Computed values

trigonal PdRh (space group P3m1, No. 156), (11-20) surface, film thickness 8.1 Å | r2SCAN+SOC | density of states N(E) averaged over approximately E_F ± 0.2 eV: 1.573 states/eV per atom
tetragonal InPd2Pu2 (space group P4/mbm, No. 127), (100) surface, film thickness 7.4 Å | PBEsol (remark: not the ground state) | net spin moment: 2.27 μB/atom